Computed values

| compound | space group | method | result | experiment |
|---|---|---|---|---|
| sillimanite (Al2SiO5) | Pnma | HSE06 | energy of formation -3.06 eV/atom | formation enthalpy -2587.8 kJ/mol, or -3.3525 eV/atom (sillimanite, 298 K) |
| (0001) trigonal Ge4Si4B9As8N9 surface | P3m1 | r2SCAN | surface energy 0.03 J/m2 | - |
| rhombohedral ReBaF6 | R-3m | r2SCAN | bulk modulus 58 GPa | - |
| Bi2O3 | Pnma | r2SCAN+rVV10 | density 9.38 g/cm³; energy above competing phases 77 meV/atom; cohesive energy 3.96 eV/atom | Bi2O3 (P21/c): cohesive energy 3.5977 eV per atom (298 K, enthalpy of atomisation at 298.15 K); Bi2O3 (α, P21/c): density 9.2 g/cm³ (directly measured density) |
| triclinic Ti16GdGe15O47N | P1 | r2SCAN+U+rVV10 | volume 13.5 Å³/atom | - |
| orthorhombic Al9Co2La | Cmc2_1 | r2SCAN | volume 16.7 Å³/atom | - |
| (021) monoclinic Rh2Li3NaO6 surface | C2/m | r2SCAN | surface energy 1.09 J/m2 | - |
| hexagonal K7AsTeS | P6_3mc | r2SCAN+rVV10 | volume 38.1 Å³/atom | - |